Calculations on a surface N atom (bonded to 2 H and 2 Si; donating an H bond to Br; 1.0 Å below the adsorbate-free surface's top heavy atom) beside reacted HBr (split into Br (with no bond to the surface) and H (on N)) on amorphous Si3N4 bearing 4.3 NH2 groups and 4.3 NH groups per square nanometer (θ = 0.86 nm⁻²) with r²SCAN ΔSCF on r²SCAN+rVV10 geometries (remark: its lab check passed, but had no case like this; one small patch, and a learned potential made the glass; the surface is metastable, as it has a lower form; other products may be lower) yield a N 1s binding energy (referenced to the vacuum level of the adsorbate-free surface, calibrated to one measured line) of 403.48 eV, a N 1s relative binding energy (substrate line set to zero) of 2.46 eV, an initial-state term of ΔE_B(N 1s) relative to the substrate line of 1.97 eV and a relaxation contribution to the N 1s chemical shift with respect to the substrate peak of 0.49 eV. Calculations on a C atom (bonded to O and 2 C; one of 2 alike) of intact adsorbed acetylacetone (enol) on dried amorphous SiO2, with strained, exposed Si and 1.4 free OH per nm² (coverage 0.69 per nm²) with r²SCAN ΔSCF on r²SCAN+rVV10 geometries (remark: its lab check passed, but had no case like this; one small patch, and a learned potential made the glass; the surface is metastable, as it has a lower form; at best metastable, as a reacted form is lower; less sure, as electrons probably drifted into a level that the hole pulls down) yield a C 1s binding energy (referenced to the vacuum level of the adsorbate-free surface, calibrated to one measured line) of 293.83 eV. With HSE06 ΔSCF on r²SCAN+rVV10 geometries, we obtain for an N atom (in C9H24HfN3; bonded to 2 C and Hf) of the adsorbed product of the step Hf(NEtMe)4 → Hf(NEtMe)3* + NEtMe* on unpassivated germanium (100) in the p(2×2) tilted-dimer structure (θ = 0.78 nm⁻²) (remark: not checked against measurements; the product may have lower forms) a N 1s CLS (reference: N bound to 2 C and 1 Hf in gas-phase TEMAHf) of 0.25 eV. Calculations on A15 Mo3Ir (r²SCAN geometry) with HSE06 + Boltzmann transport with a constant mean free path (remark: not checked against measurements; the lattice has imaginary phonons at 295 K in one or more functionals) yield an orbital MR (B ⊥ I, Bλ = 100 T nm, three-axis average) of 4.2 %, an orbital MR (B ⊥ I, Bλ = 1000 T nm, three-axis average) of 71 %, a longitudinal Lorentz-force magnetoresistance Δρ/ρ_0 (three-axis mean, B × mean free path = 100 T nm) of 2.0 % and a longitudinal Lorentz-force magnetoresistance Δρ/ρ_0 (three-axis mean, B × mean free path = 1000 T nm) of 21 %. With r²SCAN+rVV10 on rescaled rev-vdW-DF2 geometries, we obtain for substitutional As on one Si site 0.6 Å below the Si-terminated C54-TiSi2(111) surface (axis convention a < b < c) (remark: the same calculation in rev-vdW-DF2 missed its lab check on pure metals; the clean surface is partly reconstructed) a ΔE for host + AsH3(g) → host with As in place of one Si + 3/2 H2(g) + Si(s) of -1.33 eV and an E_seg (vs. equivalent site 4.4 Å deep, negative when this site is preferred) of -0.77 eV. Calculations on interstitial Cr in monoclinic HfO2 (P21/c) with r2SCAN (remark: this charge state isn't settled) yield a net atomic charge of Cr from Bader analysis, defect charge state -1 of 0.72 e. With HSE06 on r²SCAN geometries, we obtain for an O atom (bonded to 2 In, 1 Ga and 1 Zn; 3.43 Å from the defect) at interstitial H (charge +1; as a hydroxyl; nearest metals Zn at 2.3 Å, In at 2.6 Å, In at 2.7 Å, In at 2.7 Å and Zn at 3.0 Å) in amorphous 5:1:3 indium-gallium-zinc oxide (remark: such values missed their lab check; a learned potential made the glass) a C_Q (e²qQ/h) of ¹⁷O of -1.88 MHz. With r2SCAN, we obtain for Cu self-diffusion along the coincidence interface of Cu(111) with Mo(110) (10:8 lattice match, 5.3° rotation, strains of 0.3% and -1.7% in Mo) (remark: this method missed its lab check; an idealized interface) a vacancy formation energy of Cu of 0.99 eV and an energy required to form a Cu self-interstitial of 2.62 eV. With PBEsol, we obtain for a single Cu adatom on a 2-ML pseudomorphic Co film on Cu(111) (remark: the added element's arrangement is assumed) a d_min(adatom–Co) at the saddle point of the lowest-energy hopping path of 2.30 Å, a saddle-point height over the outermost atom of the clean surface, lowest-energy hopping path of 1.84 Å, a q_Bader at the saddle point of the easiest hop of 0.01 e and an unsigned Hirshfeld spin moment of the adatom in the transition state for the easiest hop of 0.06 Bohr magnetons. Calculations on TS3 (Si(OH)2F-OSiH3 + HF, Si–O cleavage path, SiO2 cluster model, aq.) (no further explicit waters, etchant at 1 mol/L, associative path; at this point: Si-O breaks) with ωB97M-V/SMD//B3LYP-D4 (remark: the vibrations don't confirm a saddle) yield a Wiberg bond index of the Si–O bond to the leaving group of 0.16, an intrinsic atomic orbital partial charge on the central silicon atom of 2.03 e and a leaving O atom charge (IAO) of -0.86 e. With r²SCAN+rVV10, we obtain for the reaction SiH2(g) + H* → SiH3* (insertion in a surface bond) at a surface Si atom on H-covered Si(001)-2×1, strained by −3.0% in its plane (2.22 nm² cell) a length of the newly formed Si-Si bond in the product of 2.34 Å and an interatomic distance of the newly created Si-H bond in the reaction product of 1.49 Å. With r²SCAN+rVV10, we obtain for the reaction Si-O + HF → Si-F + H-O of one molecule with one Si-O bond in amorphous SiOCN containing 11 atomic percent hydrogen (modeled as Si40O40N18C10H14) (at one 1.63 Å bond picked as typical, with the attacked Si bonded to 2 O, 1 N and 1 C, and the leaving O to 2 Si at an angle of 126° to the bond, with the molecule beside it, before it reacts) (remark: the glass is a bond-switching model) a distance between the attacked Si and the leaving O of 1.63 Å, an interatomic distance from the attacked Si center to the F of the reacting molecule of 4.05 Å, a distance d(F–H) between the molecule's F and the H being transferred of 0.98 Å and a distance between the leaving O and the transferred H of 2.96 Å. With r²SCAN ΔSCF on r²SCAN+rVV10 geometries, we obtain for a surface Co atom (bonded to 9 Co, and to C of the adsorbate; level with the adsorbate-free surface's top heavy atom) beside reacted PhSH (split into C6H5S (on Co) and H (on Co)) on pristine Co(0001) (θ = 1.19 nm⁻²) (remark: its lab check passed, but had no case like this; other products may be lower; about the mean of a spin-split line) a Co 2p3/2 relative binding energy (substrate line set to zero) of -0.09 eV, an initial-state term of ΔE_B(Co 2p3/2) relative to the substrate line of 0.04 eV and a relaxation contribution to the Co 2p3/2 chemical shift with respect to the substrate peak of -0.13 eV. With r²SCAN-D4//ωB97X-D3(BJ), we obtain for the gas-phase dissociation SiMe2(OSiH3) → SiMe2 + SiH3O (remark: not checked against measurements) a bond strength (BDE, 0 K) of 4.66 eV. Calculations on an H atom (neighbours Ga at 1.60 Å (which has 3 O), Zn at 1.92 Å (3 O); nearest O at 2.68 and 2.74 Å) at an O vacancy holding two H (charge +1; as two H on metals; the missing O was bonded to 2 Ga and 2 Zn; nearest metals Ga at 2.2 Å, Zn at 2.4 Å, Ga at 2.4 Å, Zn at 2.6 Å and Ga at 3.6 Å) in a-Ga-Zn-O (cation ratio Ga:Zn = 2:1) with LAK on r²SCAN geometries (remark: a learned potential made the glass; this form is never the stable one in HSE06) yield a local s spin magnetization inside the PAW sphere of 0.000 electrons. Calculations on an O atom (bonded to 2 Ga and 1 Zn; 3.56 Å from the defect) at an O vacancy holding one H (charge -1; as H on metal; the missing O was bonded to 2 In, 1 Ga and 1 Zn; nearest metals Ga at 1.7 Å, Zn at 2.6 Å, In at 2.6 Å, In at 3.0 Å and Zn at 3.4 Å) in amorphous InGaZnO4 of low density (4.75 g/cm³) with r2SCAN (remark: such values missed their lab check; a learned potential made the glass; it may ionize in a larger cell; metals trap two of the electrons, and in HSE06 such forms are almost never as stable as charge +1; includes a lasting rearrangement of the glass) yield a C_Q (e²qQ/h) of ¹⁷O of 4.76 MHz and an EFG tensor asymmetry of 0.77. With r2SCAN, we obtain for ordered Zn-for-Ga substitution (1 per 8 Ga sites) in GaAs (F-43m, No. 216) (modeled as electrically neutral Ga7ZnAs8 in a F-43m cell) a lattice constant a_avg expressed for the parent unit cell of 5.662 Å and a volume difference from the pure host crystal per zinc atom of -1.6 Å³. Calculations on interstitial H in HfZrO4 (Pc) (polar orthorhombic phase, Hf and Zr in alternate (001) planes, charge -1, atom: Zr with 1 H at 1.95 Å and 7 O at 2.07 to 2.29 Å, 1.9 Å from the defect) with PBEsol ΔSCF on r²SCAN geometries (remark: such values missed their lab check, which had only other elements) yield a Zr 3d binding energy shift with respect to the pristine bulk of -0.53 eV. Calculations on the second intermediate in the aqueous cleavage of the Si-Si bond of Si(OSiH3)3-SiH3 (a cluster model of silicon under its native oxide) by HF (3 further explicit waters, etchant at 1 mol/L, associative path; at this point: with the bond broken and a new group on the center) with B3LYP-D4/C-PCM yield a d(Si–Si) for the bond to the leaving group of 3.757 Å, a silicon–fluorine distance in the new bond of 1.612 Å and a new bond–leaving group bond angle of 177 °. Calculations on the reaction of the F⁻ anion with Si(OH)3–NHSi(CH3)3 (model compound for SiCN) that cleaves the Si–N linkage in water (1 M etchant, 3 more waters treated explicitly, associative channel) with PBE0-D3(BJ)/SMD//B3LYP-D4 (remark: this method missed its lab check) yield a free energy of the Si–N bond-breaking transition state TS4 relative to the isolated reactants at 25 °C of 45.0 kJ/mol and a relative Gibbs energy of the post-reaction complex (25 °C, separated reactants as zero) of -3.1 kJ/mol. Calculations on the gas-phase EI fragmentation CF3OCF3 + e⁻ → [CF3OCF2]⁺ + F + 2e⁻ (parent molecule: bis(trifluoromethyl) ether) with B2GP-PLYP-D3(BJ)//ωB97X-D3(BJ) (remark: this method's mean absolute error is over its lab check's limit) yield a thermodynamic threshold energy at 0 K of 13.41 eV. Calculations on the reaction of NH2OH with SiH(SiH3)3 in water to give Si(ONH2)(SiH3)3 and H2 (1 M undissociated species in pure water, implicit solvent only) with PBE0-D3(BJ)/SMD//B3LYP-D4 (remark: checked against only a few measurements) yield a Gibbs free energy of reaction at 25 °C of -21.9 kJ/mol. With ωB97M-V//ωB97X-D3(BJ), we obtain for gas-phase bond cleavage in CoOI⁻ yielding CoO + I⁻ (remark: not checked against measurements) a dissociation energy at 0 K of 2.72 eV. Calculations on the reaction Ni(CH2CHCH2)(Cp)* → Ni(CH2CHCH)(Cp)* + H* on Si-terminated NiSi2(111) with RPBE//rev-vdW-DF2 (remark: this method puts whole depositions too far uphill) yield a reaction energy with each species adsorbed separately of -0.18 eV.